DFT results

GaF3(01-12) at its fivefold site, ligand transfer F* + AlCl(CH3)2 → Cl* + AlF(CH3)2, which hands Cl to a top Ga atom (originally bonded to 5 F), 2.01 nm² supercell | ωB97M-V//r2SCAN+rVV10 (remark: not checked against measurements) | energy of the most stable bound state found, relative to the separated reactants -3.05 eV